With PBEsol, we obtain for alpha-scandium a DOS near E_F (about ±0.2 eV) of 1.909 states/eV per atom, a ⟨v_F⟩ of 2.481 10⁵ m/s, a polarization-averaged intraband plasma energy of 3.940 eV, a ħω_p,ab of 3.219 eV, a bare c-axis plasma frequency ω_p,c of 5.085 eV and a product of resistivity and electron mean free path, averaged over directions of 8.739 10⁻¹⁶ Ω m².
Calculations on B2 nickel monoaluminide (at 12 gigapascals) with rSCAN yield a DOS near E_F (about ±0.2 eV) of 0.373 states/eV per atom and a ⟨v_F⟩ of 7.899 10⁵ m/s.
Calculations on AuScSTe in R3m (on the lattice of AuAlSTe) with LDA (remark: doubtful) yield a DOS near E_F (about ±0.2 eV) of 0.080 states/eV per atom.
With LDA, we obtain for HfSi4C3Ge2 in R3m a DOS near E_F (about ±0.2 eV) of 0.282 states/eV per atom.
With PBEsol, we obtain for the Ag-Ni-Sn compound Ag₂NiSn in Pmn2₁ a DOS near E_F (about ±0.2 eV) of 0.466 states/eV per atom.
With PBEsol, we obtain for Zr₂Si₃C₃Sn₂ in R3m a DOS near E_F (about ±0.2 eV) of 0.286 states/eV per atom.
With LDA, we obtain for SnWS₃Se in P3m1 a DOS near E_F (about ±0.2 eV) of 0.276 states/eV per atom.
Calculations on fluorite-type Al₂Cu in Fm-3m (+0.5% (111) biaxial strain) with LDA yield a DOS near E_F (about ±0.2 eV) of 0.273 states/eV per atom, a ⟨v_F⟩ of 11.55 10⁵ m/s, a strain energy of 0.472 meV/atom and a direction-averaged in-plane stress σ_ip (positive for tension) of 1.093 GPa.
Calculations on PtPdTe₂S₂ in Pm (+1.6% (001) biaxial strain) with LDA yield a DOS near E_F (about ±0.2 eV) of 0.371 states/eV per atom.
Calculations on the Ag-Cu-Sn compound AgCu₂Sn in Amm2 (+1% (100) biaxial strain) with LDA yield a DOS near E_F (about ±0.2 eV) of 0.256 states/eV per atom.
With r2SCAN, we obtain for platinum nickel germanide (PtNi₃Ge₄) in Pm a DOS near E_F (about ±0.2 eV) of 0.331 states/eV per atom.
With WC, we obtain for CoGe in Pm-3m (on the lattice of CoFe) a DOS near E_F (about ±0.2 eV) of 0.872 states/eV per atom, a ⟨v_F⟩ of 2.824 10⁵ m/s, a spin polarization around the Fermi energy of -51.66 % and a largest atomic spin magnetic moment of 0.535 μB.
Calculations on copper antimonide (CuSb₄) in Ccce with LDA (remark: doubtful) yield a DOS near E_F (about ±0.2 eV) of 0.417 states/eV per atom.
Calculations on 6R-CaSi2 in R-3m (started as R-3m (form 2)) with r2SCAN yield a DOS near E_F (about ±0.2 eV) of 0.146 states/eV per atom and an energy relative to the R-3m (form 1) phase of -2.32 meV/atom.
With PBE, we obtain for PtNi5 in Pmmm a DOS near E_F (about ±0.2 eV) of 1.637 states/eV per atom, a spin polarization around the Fermi energy of -75.34 % and a largest atomic spin magnetic moment of 0.689 μB.
Calculations on ordered Si₀.₅Sn₀.₅ in Cm with PBE yield a DOS near E_F (about ±0.2 eV) of 0.060 states/eV per atom.